splitting of the silicon–hydrogen bond of SiH(GeH3)F–H (a cluster mimicking SiGe) by HF dissolved in water, associative attack at 1 molar etchant, with 3 more water molecules included explicitly by LC-ωPBE-D3(BJ)/SMD//B3LYP-D4 (remark: this method missed its lab check; the change with temperature is unreliable) → log10 of the Eyring rate per bond in s⁻¹ (80 °C, 1 mol/L of etchant) 1.8
aqueous-phase HF2⁻-induced scission of the phosphorus–oxygen bond in PO(OH)2-OPO(OH)2 (a cluster representing phosphorus-doped silica glass), associative attack at 1 molar etchant, with 3 more water molecules included explicitly by r2SCAN-D4/SMD//B3LYP-D4 (remark: this method missed its lab check; the change with temperature is unreliable) → log10 of the Eyring rate per bond in s⁻¹ (80 °C, 1 mol/L of etchant) -0.7